Calculations on LuZn2SbO6 (R3, rhombohedral) with DFT-PBEsol yield an energy of formation of -2.1 eV/atom.
Calculations on CaPS3 (R-3, rhombohedral) (uniaxial [1-100] strain of +1.5%) with r2SCAN+D3(BJ) yield a volume of 24 Å³/atom.
Calculations on PbMg2Se2Te (Immm, orthorhombic) (uniaxial [001] strain of +2.25%) with DFT (r2SCAN) yield a theoretical smallest direct gap of 1.472 eV.
Calculations on FeCo9Pt2 (P3m1, trigonal) (biaxial ε_∥ = +3%, (11-20) plane) with DFT-PBEsol yield a strain normal to the (11-20) plane of -1.907 %.
With mBEEF, we obtain for YbCo2Ga2 (I4/mmm, tetragonal) (biaxial ε_∥ = -1%, (001) plane) (remark: 4f levels left out) a theoretical band gap of 0.0 eV.
With HSE03, we obtain for YPd5Al4 (P4/mmm, tetragonal) a volume of 16 Å³/atom.
Calculations on HfSi3C2Ge2 (P-4m2, tetragonal) with WC yield a volume of 15 Å³/atom.
Calculations on Ti3Co2Au3 (P-62m, hexagonal) with EAM (force field) yield a shear modulus (Hill average) of 34.43 GPa, a Young's modulus (Hill average) of 94.86 GPa, an elastic constant C11 of 168.8 GPa, an elastic constant C12 of 112.4 GPa, an elastic constant C13 of 108.3 GPa and an elastic constant C33 of 167.6 GPa.
With r2SCAN+rVV10, we obtain for W4Cr3ReSn4 (Amm2, orthorhombic) a density of states within about 0.4 eV of the Fermi level of 0.457 states/eV per atom.
When ZrPd3 (P63/mmc) is measured, a = 5.623, c = 9.254 Å (TiNi3 type). Calculations on D024 ZrPd3 (P63/mmc, hexagonal) with DFT-PBEsol yield a density of 10.90 g/cm³, a mean distance to the nearest neighbour of 2.782 Å, a lattice constant a of 5.605 Å, a lattice constant c of 9.197 Å and a mean distance from the Zr site to its 12 nearest neighbours of 2.812 Å.
Calculations on Ag2ZnSiSe2Te2 (C2, monoclinic) with PET-OMAD-S+D3(BJ) (machine-learned potential) yield an energy of formation of -0.1 eV/atom.
Calculations on Bi2Si3O9 (P63/m, hexagonal) with PBEsol+D3(BJ) yield a theoretical smallest direct gap of 3.656 eV.